DSH predicts that Si on the P site in Ca<sub>3</sub>Sr<sub>3</sub>As<sub>4</sub>P<sub>2</sub> (space group #189) (1 in 6) (remark: doubtful) has a calculated max. energy gap near E<sub>F</sub> of 0.369 eV, a calculated HOMO-LUMO energy gap ΔE<sub>HL</sub> of 0.369 eV and a net spin magnetization integrated over the cell of 1 μB. mBEEF predicts that the (10-10) surface of Sc4CoPd2Zn (space group R-3m) (5.3 Å film) (remark: doubtful: it includes the strain energy of another functional's geometry) has a γ<sub>surf</sub> of 1.5 J m⁻². PBEsol gives a neutral vacancy on the Te sublattice (site 1 of 2) in Zn<sub>4</sub>S<sub>2</sub>SeTe (space group #156) (48-atom cell, from the pure elements) a ΔE<sub>f</sub> of 1.9 eV. LDA predicts that the (11-20) surface of YScSe2 (space group R3m) (7.6 Å film) has a vacuum work function of 3.5 eV.